{"compound": "bare tetragonal W2N(001), of the β-Mo2N type", "system": "surface W atom (bonded to 3 N; 2.2 Å below the surface's top heavy atom; one of 16 alike)", "method": "r2SCAN+rVV10", "remark": "the surface is metastable, as it has a lower form", "shortest W-N bond distance [Å]": 2.14, "largest bonded W–N distance [Å]": 2.21}
{"compound": "α-cristobalite SiO₂(101) with 4.9 Q³ silanols/nm²", "system": "W atom (in C10H24N3W; bonded to 3 N, and to O of the surface) of the adsorbed product of the step O-H* + W(NtBu)2(NMe2)2 → O-W(NtBu)2(NMe2)* + HNMe2, coverage = 0.61/nm2", "method": "r2SCAN+rVV10", "remark": "the product may have lower forms", "shortest W-N bond distance [Å]": 1.75, "largest bonded W–N distance [Å]": 1.94, "W–O bond length to the surface [Å]": 1.91, "height along the surface normal, measured from the adsorbate-free slab's topmost heavy atom [Å]": 1.5}